DFT results

PBEsol on HSE06 geometries predicts that substitutional chromium in diamond-cubic Ge (at the measured lattice, charge -1, spin 3/2, about C3v symmetry, nucleus: Ge with 3 Ge at 2.43 Å and 1 Cr at 2.45 Å, 2.45 Å from the atom with the most spin) (remark: may be spin-contaminated; sensitive to the k-mesh; the isotropic part lacks core polarization) has an a_iso(⁷³Ge) of 12.4 MHz and an anisotropic ⁷³Ge hyperfine coupling constant b (A∥ = a + 2b) of 0.48 MHz.